Crystal & System & Method & Remark & Electric quadrupole coupling constant C_Q of the O-17 nucleus [MHz] \\
\hline
melt-quenched amorphous InGaZnO₄ (quench rate 270 K/ps) & O atom (bonded to 2 Ga and 1 Zn; 3.09 Å from the defect) at interstitial H (charge -1; as H on metal; nearest metals Ga at 1.5 Å, Zn at 2.5 Å, In at 2.6 Å, Zn at 2.9 Å and In at 3.3 Å) & LAK on r2SCAN geometries & such values missed their lab check; a learned potential made the glass; usually not the lowest form at this charge & 5.24 \\